First-principles data

Pt2Cu5Zn (Pbam) by r2SCAN -> ΔH_f -0.26 eV atom⁻¹
monoclinic Li4Yb3Ge2N6 (C2/m, #12) by r2SCAN -> ε_2^inter(0.5 eV) 5.9, ε_2^inter(0.75 eV) 5.3, ε_2^inter(1 eV) 6.4, ε_2^inter(1.25 eV) 6.4, ε_2^inter(1.5 eV) 5.2, ε_2^inter(2 eV) 2.5
Cu3NbTe2Se2 (Cmm2) by r2SCAN+rVV10 -> hole eff. mass (a direction) 0.38 m_0, hole mass parallel to the c-axis 0.51 m_0, effective hole mass parallel to b 0.81 m_0
tetragonal Ba2CuO2F2 (I4/mmm, #139) by r2SCAN -> hole effective mass in the ab plane 0.35 m_0